Computed values

Mg5 Pd3 Sc1 Zn3 (Imm2) was studied in HISS, where its calculated energy band gap equals 0.0 eV.